Si(100)-(2×1), with one H on each dimer atom, reaction Si-H* + WCl5 → Si-WCl4* + HCl (ligand exchange on a hydrogen-ended surface), 1.18 nm² cell
functional: transition-state theory on RPBE//r2SCAN+rVV10
remark: not checked against measurements
log_10 r for barrier crossing from the gas phase (r in s⁻¹ per unoccupied site, p = 1 Torr, T = 100 °C): -23.2
log_10 r for barrier crossing from the gas phase (r in s⁻¹ per unoccupied site, p = 1 Torr, T = 200 °C): -18.3
log_10 r for barrier crossing from the gas phase (r in s⁻¹ per unoccupied site, p = 1 Torr, T = 300 °C): -15.0
log_10 r for barrier crossing from the gas phase (r in s⁻¹ per unoccupied site, p = 1 Torr, T = 400 °C): -12.7

H-covered Ge(110), reaction Si2Cl6(g) + H* → SiCl3* + SiHCl3(g) (exchange with a surface group; the two bonds swap partners) at a surface Ge atom, 1.36 nm² cell
functional: transition-state theory on HSE06-D3(BJ)//r2SCAN+rVV10
remark: not checked against measurements
lg(r/s⁻¹) per free surface site, gas → TS, 1 Torr, 300 °C: -16.5
lg(r/s⁻¹) per free surface site, gas → TS, 1 Torr, 400 °C: -14.0
lg(r/s⁻¹) per free surface site, gas → TS, 1 Torr, 500 °C: -12.1
log10 of the surface reaction rate constant in s⁻¹, starting from the adsorbed state, at 300 °C: -8.5
log10 of the surface reaction rate constant in s⁻¹, starting from the adsorbed state, at 400 °C: -5.4
log10 of the surface reaction rate constant in s⁻¹, starting from the adsorbed state, at 500 °C: -3.2

OH-terminated amorphous SiO2 (4.1 OH nm⁻²), etch step (*O)3SiF + CF4(g) → (*O)2SiF2 + *OCF3 (CF4 breaking the Si-O back bond), Si site, starting coordination 1 F (1.58 Å) + 3 O (1.60, 1.61, 1.63 Å), rupture of the 1.63 Å bond, lateral cell area 1.45 nm²
functional: transition-state theory on HSE06-D3(BJ)//r2SCAN+rVV10
remark: r2SCAN+rVV10 missed its lab check on barriers; one patch of a glass that a learned potential made; one site of one small amorphous model; the reference surface relaxed to a lower form; the surface is metastable, as it has a lower form
common logarithm of the rate in s⁻¹ per empty site for crossing the barrier from the gas at 1 Torr and 25 °C: -50.2
common logarithm of the rate in s⁻¹ per empty site for crossing the barrier from the gas at 1 Torr and 250 °C: -27.7
common logarithm of the rate in s⁻¹ per empty site for crossing the barrier from the gas at 1 Torr and 600 °C: -15.5
log10 k (k in s⁻¹, reaction from the adsorbed state, 25 °C): -43.7
log10 k (k in s⁻¹, reaction from the adsorbed state, 250 °C): -19.8
log10 k (k in s⁻¹, reaction from the adsorbed state, 600 °C): -7.1

hydrogen-passivated Si0.5Ge0.5(100)-2×1 surface with a single H bonded to every dimer atom, etch step Cl2(g) → Cl (on a further Ge) + Cl (on a further Si), with the surface's Si-Ge parted (the first reaction of Cl2 near the Ge-Si back bond of (*Ge)(*Si)(*SiH)GeH), at a site with one Ge that starts bonded to H at 1.54, Si at 2.40, Si at 2.46 and Ge at 2.44 Å, 1.22 nm² cell
functional: transition-state theory on RPBE//r2SCAN+rVV10
remark: r2SCAN+rVV10 missed its lab check on barriers; another bond may react more easily; one random arrangement of the alloy
common logarithm of the rate in s⁻¹ per empty site for crossing the barrier from the gas at 1 Torr and 25 °C: -6.7
common logarithm of the rate in s⁻¹ per empty site for crossing the barrier from the gas at 1 Torr and 250 °C: -2.8
common logarithm of the rate in s⁻¹ per empty site for crossing the barrier from the gas at 1 Torr and 600 °C: -0.6

amorphous Si3N4 with 4.3 NH2 and 4.3 NH per nm², reaction N-H* + InMe3 → N-InMe2* + CH4 (first ligand exchange), 1.16 nm² cell
functional: transition-state theory on r2SCAN+rVV10
remark: this method missed its lab check on barriers; its edge-sharing tetrahedra may be unusually reactive; one patch of a glass that a learned potential made
log_10 r for barrier crossing from the gas phase (r in s⁻¹ per unoccupied site, p = 1 Torr, T = 200 °C): 2.1
log_10 r for barrier crossing from the gas phase (r in s⁻¹ per unoccupied site, p = 1 Torr, T = 300 °C): 1.8
log_10 r for barrier crossing from the gas phase (r in s⁻¹ per unoccupied site, p = 1 Torr, T = 400 °C): 1.6
base-10 logarithm of the forward reaction rate constant (s⁻¹) from the adsorbed complex at 100 °C: -0.8
base-10 logarithm of the forward reaction rate constant (s⁻¹) from the adsorbed complex at 200 °C: 2.2
base-10 logarithm of the forward reaction rate constant (s⁻¹) from the adsorbed complex at 300 °C: 4.1